First-principles data

## amorphous SiO2 with 4.1 Si-CH3 per nm², O atom (in C5H10O2; bonded to H and C) of reacted tBuCOOH (turned into C6H13O2 (with CH3 from the slab, on Si)), coverage 0.69 per nm²
PBEsol ΔSCF on r²SCAN+rVV10 geometries results
remark: not checked against measurements; one small patch, and a learned potential made the glass; other products may be lower
core-level O 1s binding-energy shift (relative to O bonded to H and C in gaseous tBuCOOH): -2.00 eV

## amorphous InGaZnO4, O atom (neighbours Zn at 1.84 Å (which has 3 O), Zn at 1.97 Å (5 O), In at 2.08 Å (5 O); 2.98 Å from the defect) at an O vacancy holding one H (charge +1; as H on metal; the missing O was bonded to 2 In, 1 Ga and 1 Zn; nearest metals Ga at 1.7 Å, In at 2.4 Å, Zn at 2.6 Å, In at 2.8 Å and Zn at 3.2 Å)
r²SCAN ΔSCF results
remark: not checked against measurements; a learned potential made the glass; without the cell's charged background, about 0.2 eV higher per unit of positive charge
O 1s core-level binding energy shift relative to the O average in the defect-free film: -0.36 eV